compound & space group & case & functional & remark & result \\
\hline
Ga4ZnPt3Y2 & C222 & Au_Pt defect (4-fold site), 1 in every 9 substituted & r2SCAN+rVV10 & - & density of states within about 0.4 eV of the Fermi level 0.461 states/eV per atom \\
ZnCu3F8 & Cm & Ag_Cu defect (site 2 of 3), 1 in every 9 substituted & LDA+U & doubtful: the cells may be in different spin or electronic states, so their differences needn't come from the stated change & density of states within about 0.4 eV of the Fermi level 0.092 states/eV per atom; spin polarisation near the Fermi level -4.61 %; net spin moment of the cell 7.003 μB \\
ZnRhIrTa & I-4m2 & - & HISS & - & density of states within about 0.4 eV of the Fermi level 0.214 states/eV per atom \\
rutile-type tungsten dioxide & - & S_O defect, 12.5% S substitution & r2SCAN+SOC & doubtful: the cells may differ in a second way, such as a distortion that only some of them made, so their differences needn't come from the stated change & density of states within about 0.4 eV of the Fermi level 0.296 states/eV per atom \\
Ni2MoSi3 & Pmc21 & - & DFT-HSE06 & - & density of states within about 0.4 eV of the Fermi level 0.170 states/eV per atom \\
CaLa3Te4 & Cmmm & neutral Ca vacancy, 32-atom cell & DFT-HSE06 & - & density of states within about 0.4 eV of the Fermi level 0.431 states/eV per atom \\
Ga3Nb3Ti7Sb3 & P-62m & Va_Sb^0 defect, supercell of 32 atoms & DFT-PBEsol & doubtful: the average over energy may be far from the value at the Fermi level itself, and can even change the other way & density of states within about 0.4 eV of the Fermi level 0.942 states/eV per atom \\
In12AgMg3 & P4/mmm & - & DFT-PBEsol & - & density of states within about 0.4 eV of the Fermi level 0.417 states/eV per atom \\
β1-AlCu3 & Fm-3m & - & DFT-r2SCAN & - & density of states within about 0.4 eV of the Fermi level 0.262 states/eV per atom \\
Al2Pd4Mg3 & P-3m1 & Al_Pd^0 defect (8-fold site), supercell of 36 atoms & TM & - & density of states within about 0.4 eV of the Fermi level 0.331 states/eV per atom \\
Rh7ScCa2P3 & I-4m2 & Y_Ca defect, 1 in every 4 substituted & DFT-r2SCAN & - & density of states within about 0.4 eV of the Fermi level 0.569 states/eV per atom \\
Ir3Si & I4/mcm & - & r2SCAN+rVV10 & - & density of states within about 0.4 eV of the Fermi level 0.540 states/eV per atom \\
Cu6BiO8 & Fm-3m & - & BLYP & - & density of states within about 0.4 eV of the Fermi level 0.572 states/eV per atom \\
HfPd5Zn & P4/mmm & neutral Pd interstitial, 28-atom cell & DFT-HSE06 & - & density of states within about 0.4 eV of the Fermi level 0.314 states/eV per atom \\
Cu3Ag2 & P42/m & Fe_Cu defect (next to 6 Ag and 6 Cu), 1 in every 18 substituted & DFT-r2SCAN & - & density of states within about 0.4 eV of the Fermi level 0.312 states/eV per atom; spin polarisation near the Fermi level -12.11 %; net spin moment of the cell 3.018 μB; largest spin moment on one atom 3.121 μB \\
Pd5Mg2P2 & P4/mmm & Li_Pd defect (14-fold site), 1 in every 20 substituted & HISS & - & density of states within about 0.4 eV of the Fermi level 0.219 states/eV per atom \\